| compound | symmetry | system | theory | remark | result |
|---|---|---|---|---|---|
| cryolite-type Na$_{3}$CuF$_{6}$ | - | - | the RPA on the spins' coupling (on r2SCAN+U's orbitals) | too small to rank the orders | RPA energy gain of ferromagnetic over antiparallel alignment 1 meV per magnetic atom |
| O'3-NaNiO$_{2}$ | - | u: 1.0 | the RPA on the spins' coupling (on r2SCAN+U's orbitals) | too small to rank the orders | RPA energy gain of ferromagnetic over antiparallel alignment 4 meV per magnetic atom |
| K2MoF5 | C2/c | - | the RPA on the spins' coupling (on r2SCAN+U's orbitals) | - | RPA energy gain of ferromagnetic over antiparallel alignment -6 meV per magnetic atom; exchange coupling J through a single anion (RPA) -3.0 meV |
| Li$_{4}$Mn$_{2}$Si$_{3}$O$_{10}$ | C2/c, No. 15 | - | the RPA on the spins' coupling (on r2SCAN+U's orbitals) | too small to rank the orders | RPA energy gain of ferromagnetic over antiparallel alignment -2 meV per magnetic atom |
| Ba$_{2}$NiUO$_{6}$ | Fm$\bar{3}$m, No. 225 | - | the RPA on the spins' coupling (on r2SCAN+U's orbitals) | - | RPA energy gain of ferromagnetic over antiparallel alignment 1 meV per magnetic atom |
| MnW(PO$_{4}$)$_{2}$ | P2$_{1}$/m, No. 11 | - | the RPA on the spins' coupling (on r2SCAN+U's orbitals) | - | RPA energy gain of ferromagnetic over antiparallel alignment -20 meV per magnetic atom; exchange coupling J through a single anion (RPA) -5.0 meV |
| Mn$_{3}$(AsO$_{4}$)$_{2}$ | P2$_{1}$/c, No. 14 | - | the RPA on the spins' coupling (on r2SCAN+U's orbitals) | - | RPA energy gain of ferromagnetic over antiparallel alignment -8 meV per magnetic atom |
| AgCoPO4 | P-1 | - | the RPA on the spins' coupling (on r2SCAN+U's orbitals) | too small to rank the orders | RPA energy gain of ferromagnetic over antiparallel alignment -2 meV per magnetic atom |
| Na$_{2}$MnO$_{3}$ | C2/m, No. 12 | - | the RPA on the spins' coupling (on r2SCAN+U's orbitals) | - | RPA energy gain of ferromagnetic over antiparallel alignment -29 meV per magnetic atom |
| NiSO$_{4}$ | Cmcm, No. 63 | - | the RPA on the spins' coupling (on r2SCAN+U's orbitals) | - | RPA energy gain of ferromagnetic over antiparallel alignment -7 meV per magnetic atom |
| Sr$_{3}$Fe$_{2}$O$_{5}$Br$_{2}$ | I4/mmm, No. 139 | - | the RPA on the spins' coupling (on r2SCAN+U's orbitals) | - | RPA energy gain of ferromagnetic over antiparallel alignment -263 meV per magnetic atom |
| CaCrF$_{6}$ | R$\bar{3}$, No. 148 | - | the RPA on the spins' coupling (on r2SCAN+U's orbitals) | too small to rank the orders | RPA energy gain of ferromagnetic over antiparallel alignment 0.0 meV per magnetic atom |
| MnZrO$_{3}$ | R3c, No. 161 | - | the RPA on the spins' coupling (on r2SCAN+U's orbitals) | - | RPA energy gain of ferromagnetic over antiparallel alignment -24 meV per magnetic atom; exchange coupling J through a single anion (RPA) -4.0 meV |
| ilmenite-type NiMnO$_{3}$ | - | - | the RPA on the spins' coupling (on r2SCAN+U's orbitals) | - | RPA energy gain of ferromagnetic over antiparallel alignment -95 meV per magnetic atom |
| MgGaVO4 | Imma | - | the RPA on the spins' coupling (on r2SCAN+U's orbitals) | too small to rank the orders | RPA energy gain of ferromagnetic over antiparallel alignment -2 meV per magnetic atom |
| Sr6FeRh3O12 | R32 | - | the RPA on the spins' coupling (on r2SCAN+U's orbitals) | too small to rank the orders | RPA energy gain of ferromagnetic over antiparallel alignment 0.0 meV per magnetic atom |
| CrGeSbO$_{6}$ | P4$_{2}$nm, No. 102 | - | the RPA on the spins' coupling (on r2SCAN+U's orbitals) | too small to rank the orders | RPA energy gain of ferromagnetic over antiparallel alignment -2 meV per magnetic atom |
| BaCoO2 | P3121 | - | the RPA on the spins' coupling (on r2SCAN+U's orbitals) | - | RPA energy gain of ferromagnetic over antiparallel alignment -68 meV per magnetic atom; exchange coupling J through a single anion (RPA) -16.9 meV |
| Fe$_{4}$Ti$_{2}$O$_{9}$ | P1, No. 1 | - | the RPA on the spins' coupling (on r2SCAN+U's orbitals) | - | RPA energy gain of ferromagnetic over antiparallel alignment -124 meV per magnetic atom |
| CuAuF$_{5}$ | P$\bar{1}$, No. 2 | - | the RPA on the spins' coupling (on r2SCAN+U's orbitals) | - | RPA energy gain of ferromagnetic over antiparallel alignment -35 meV per magnetic atom; exchange coupling J through a single anion (RPA) -17.4 meV |
| Cd$_{2}$MnTe$_{3}$ | I$\bar{4}$m2, No. 119 | - | the RPA on the spins' coupling (on r2SCAN+U's orbitals) | - | RPA energy gain of ferromagnetic over antiparallel alignment -19 meV per magnetic atom; exchange coupling J through a single anion (RPA) -4.9 meV |
| defect chalcopyrite MnGa$_{2}$S$_{4}$ | - | - | the RPA on the spins' coupling (on r2SCAN+U's orbitals) | too small to rank the orders | RPA energy gain of ferromagnetic over antiparallel alignment -2 meV per magnetic atom |
| MgV$_{3}$O$_{7}$ | Pnma, No. 62 | - | the RPA on the spins' coupling (on r2SCAN+U's orbitals) | too small to rank the orders | RPA energy gain of ferromagnetic over antiparallel alignment -3 meV per magnetic atom |
| Ni$_{2}$V$_{4}$O$_{9}$ | Cc, No. 9 | - | the RPA on the spins' coupling (on r2SCAN+U's orbitals) | - | RPA energy gain of ferromagnetic over antiparallel alignment -26 meV per magnetic atom |
| Li5Ni2Fe5O12 | C2 | - | the RPA on the spins' coupling (on r2SCAN+U's orbitals) | - | RPA energy gain of ferromagnetic over antiparallel alignment -66 meV per magnetic atom |
| K$_{2}$NiO$_{2}$ | I4/mmm, No. 139 | - | the RPA on the spins' coupling (on r2SCAN+U's orbitals) | - | RPA energy gain of ferromagnetic over antiparallel alignment -7 meV per magnetic atom |
| LaMn$_{3}$Cr$_{4}$O$_{12}$ | Im$\bar{3}$, No. 204 | - | the RPA on the spins' coupling (on r2SCAN+U's orbitals) | - | RPA energy gain of ferromagnetic over antiparallel alignment -8 meV per magnetic atom |
| SnVO4 | I41md | - | the RPA on the spins' coupling (on r2SCAN+U's orbitals) | too small to rank the orders | RPA energy gain of ferromagnetic over antiparallel alignment 0.0 meV per magnetic atom |
| Sr$_{2}$CuF$_{6}$ | Cmce, No. 64 | - | the RPA on the spins' coupling (on r2SCAN+U's orbitals) | too small to rank the orders | RPA energy gain of ferromagnetic over antiparallel alignment 0.0 meV per magnetic atom |
| CaCr$_{2}$Se$_{4}$ | P2/m, No. 10 | - | the RPA on the spins' coupling (on r2SCAN+U's orbitals) | too small to rank the orders | RPA energy gain of ferromagnetic over antiparallel alignment 2 meV per magnetic atom |
| Li$_{3}$Cr$_{2}$(PO$_{4}$)$_{2}$F$_{2}$ | P$\bar{1}$, No. 2 | - | the RPA on the spins' coupling (on r2SCAN+U's orbitals) | too small to rank the orders | RPA energy gain of ferromagnetic over antiparallel alignment -1 meV per magnetic atom |
| BaMnF$_{4}$ | Cmc2$_{1}$, No. 36 | - | the RPA on the spins' coupling (on r2SCAN+U's orbitals) | - | RPA energy gain of ferromagnetic over antiparallel alignment -13 meV per magnetic atom |